Calculated properties

GaF₃(01-12) (6-fold coordinated site), reaction Ga(NMe2)3* → Ga vacancy + Ga(NMe2)3(g) at a top Ga atom (originally bonded to 6 F), 2.01 nm² cell / ωB97M-V//r²SCAN+rVV10 (remark: not checked against measurements; a state may be metastable) / desorption energy of the etching product: 5.23 eV
NiF₂(110), reaction Ni(Me2amd)* + F* → Ni vacancy + NiF(Me2amd)(g) (Me2amd = N,N'-dimethylacetamidinate) at a top Ni atom (originally bonded to 5 F), 1.20 nm² cell / ωB97M-V//r²SCAN+rVV10 (remark: not checked against measurements) / desorption energy of the etching product: 6.10 eV
β-ZrF₄(100) decorated with a single ZrF₄ unit, reaction Zr(THF)2* + 4 F* → ZrF4(THF)2(g) at the added Zr atom (originally bonded to 6 F), 1.54 nm² cell / RPBE//r²SCAN+rVV10 (remark: not checked against measurements; a state may be metastable) / desorption energy of the etching product: -0.58 eV
ZnF₂(101), reaction Zn(acac)2* → Zn vacancy + Zn(acac)2(g) at a top Zn atom (originally bonded to 5 F), 1.32 nm² cell / HSE06-D3(BJ)//r²SCAN+rVV10 (remark: not checked against measurements; a state may be metastable) / desorption energy of the etching product: 3.01 eV
α-AlF₃(01-12) with one extra AlF₃ formula unit, reaction Al(dmae)2* + F* → AlF(dmae)2(g) (dmae = 2-dimethylaminoethoxide) at the added Al atom (originally bonded to 5 F), 1.92 nm² cell / RPBE//r²SCAN+rVV10 (remark: not checked against measurements) / desorption energy of the etching product: 0.24 eV
HfF4(100), reaction Hf(CH3CN)2* + 4 F* → Hf vacancy + HfF4(CH3CN)2(g) at a top Hf atom (originally bonded to 6 F), 1.52 nm² cell / rev-vdW-DF2//r²SCAN+rVV10 (remark: not checked against measurements; a state may be metastable) / desorption energy of the etching product: 3.87 eV
SnF₄(001), reaction Sn(CH3COO)2* + 2 F* → Sn vacancy + SnF2(CH3COO)2(g) at a top Sn atom (originally bonded to 6 F), 1.65 nm² cell / r²SCAN+rVV10 (remark: not checked against measurements) / desorption energy of the etching product: 4.01 eV
LaCl3(10-10), reaction La(N2H4)* + 3 Cl* → La vacancy + LaCl3(N2H4)(g) at a top La atom (originally bonded to 8 Cl), 1.96 nm² cell / RPBE//r²SCAN+rVV10 (remark: not checked against measurements) / desorption energy of the etching product: 1.94 eV
fluorinated (0001)-oriented alpha-phase Al₂O₃, fluorine areal density 10.2×10¹⁴ cm⁻², reaction Al(acnac)* + 2 F* → Al vacancy + AlF2(acnac)(g) (acnac = 4-iminopent-2-en-2-olate) at a top Al atom (originally bonded to 3 F and 3 O), in a rebuilt form of the surface, 1.37 nm² cell / RPBE//r²SCAN+rVV10 (remark: not checked against measurements; the surface has many rebuilt forms, and lower ones may exist) / desorption energy of the etching product: 2.93 eV
InF3(01-12), reaction In(SCH3)3* → In vacancy + In(SCH3)3(g) at a top In atom (originally bonded to 6 F), 1.17 nm² cell / r²SCAN+rVV10 (remark: not checked against measurements; a state may be metastable) / desorption energy of the etching product: 3.85 eV
clean (100) surface of CaO, reaction CaCl2(NH3)2* + 2 H* (on O) → Ca vacancy holding 2 H + CaCl2(NH3)2(g) at a top Ca atom (originally bonded to 5 O), 1.37 nm² cell / RPBE//r²SCAN+rVV10 (remark: not checked against measurements; a state may be metastable) / desorption energy of the etching product: 1.45 eV
α-PdCl₂(110), reaction PdI* + Cl* → Pd vacancy + PdClI(g) at a top Pd atom (originally bonded to 4 Cl), 1.55 nm² cell / rev-vdW-DF2//r²SCAN+rVV10 (remark: not checked against measurements; another spin state is close in energy) / desorption energy of the etching product: 4.62 eV
CuCl(110), reaction Cu(CF3COO)* → Cu vacancy + Cu(CF3COO)(g) at a top Cu atom (originally bonded to 3 Cl), 1.60 nm² cell / HSE06-D3(BJ)//r²SCAN+rVV10 (remark: not checked against measurements; the whole slab distorted, so it may not be the real surface) / desorption energy of the etching product: 2.53 eV
CaF₂(111), reaction CaBr2* → Ca vacancy + CaBr2(g) at a top Ca atom (originally bonded to 7 F), 1.52 nm² cell / ωB97M-V//r²SCAN+rVV10 (remark: not checked against measurements; a state may be metastable) / desorption energy of the etching product: 6.34 eV
rutile-structured SnO₂(110) after surface fluorination to 9.3 F/nm², reaction Sn(CO)* + 4 F* → Sn vacancy + SnF4(CO)(g) at a top Sn atom (originally bonded to 5 O and 1 F), 1.29 nm² cell / r²SCAN+rVV10 (remark: not checked against measurements; a state may be metastable; sensitive to the slab's thickness) / desorption energy of the etching product: 4.41 eV
MnCl₂(10-14), reaction Mn(NH2)* + Cl* → Mn vacancy + MnCl(NH2)(g) at a top Mn atom (originally bonded to 5 Cl), 1.58 nm² cell / RPBE//r²SCAN+rVV10 (remark: not checked against measurements) / desorption energy of the etching product: 1.44 eV